Simulation summary

Calculations on S1 Se1 Sn1 (P-3m1) (+0.5% isotropic strain within the (0001) plane) with GW (G₀W₀@PBE) yield a computed direct band gap of 1.674 eV.